AlPt (space group P2<sub>1</sub>3), freestanding 0.73 nm thick membrane with (100) surface orientation, made, 6-atomic-layer slab, both surfaces Al/Pt-terminated and cut 0.92 Å above the next Al/Pt layer, ordered N adlayer on the top surface at 4.2 atoms/nm² / DFT-r2SCAN (remark: the adsorbed layer is unstable against desorbing as molecules) / relaxed interlayer distance between layers 1 and 2 from the top 0.771 Å / relaxed interlayer distance between layers 2 and 3 from the top 1.639 Å / relaxed interlayer distance between layers 3 and 4 from the top 0.809 Å